Calculated properties

TPSS gives intermetallic Mg₃PdAl₃Sn₂ in P6̄2m (remark: doubtful: it includes the strain energy of another functional's geometry) a formation enthalpy of -0.3 eV atom⁻¹. r²SCAN+D3(BJ)+SOC predicts that intermetallic PtZn₈ in I4/mmm (remark: doubtful: it includes the strain energy of another functional's geometry) has a formation enthalpy of -0.2 eV atom⁻¹. HSE06 gives Cs2K2Mg4Sb3As in I4mm a formation enthalpy of -0.7 eV atom⁻¹. r²SCAN+rVV10 predicts that intermetallic Sr₂Mg₆Sn₃ in P6̄2m (remark: doubtful: it includes the strain energy of another functional's geometry) has a formation enthalpy of -0.4 eV atom⁻¹. AM05 gives intermetallic Ta₃V₃CrGa in R3 (remark: doubtful: it includes the strain energy of another functional's geometry) a formation enthalpy of -0.1 eV atom⁻¹. HSE06 gives ordered Hf₀.₅Zr₀.₅Pd₂In in P6̄m2 (remark: doubtful: it includes the strain energy of another functional's geometry) a formation enthalpy of -0.8 eV atom⁻¹. PET-OMat-S (machine-learned potential) predicts that CrB-type TaB has a formation enthalpy of -0.8 eV atom⁻¹. PBEsol gives AlSbO₄ in C2/m a formation enthalpy of -2.1 eV atom⁻¹.